With rev-vdW-DF2, we obtain for intermetallic Zr2VW3 [P4/mmm] (remark: doubtful: it includes the strain energy of another functional's geometry) an enthalpy of formation of 0.20 eV per atom.

With DFT-HSE06, we obtain for intermetallic EuCu2Al3 [P6/mmm] (remark: doubtful: it includes the strain energy of another functional's geometry) an enthalpy of formation of -0.34 eV per atom.

With mBEEF, we obtain for intermetallic NbTaAl [P6_3/mmc] an enthalpy of formation of -0.19 eV per atom.

Calculations on Cu2CdGeSe4 [P1] with SevenNet-l3i5 (machine-learned potential) yield an enthalpy of formation of -0.34 eV per atom.

With PET-OMat-S (machine-learned potential), we obtain for intermetallic Ni3In2 [P-3m1] an enthalpy of formation of -0.01 eV per atom.

Calculations on ScFeC2 [Amm2] with DFT-PBEsol yield an enthalpy of formation of -0.36 eV per atom.

Calculations on ordered HfTe1.25S0.75 [Cm] with r²SCAN+D3(BJ) yield an enthalpy of formation of -1.30 eV per atom.

Calculations on Zr3TaSi4C8 [P1] with DFT-PBEsol yield an enthalpy of formation of -0.05 eV per atom.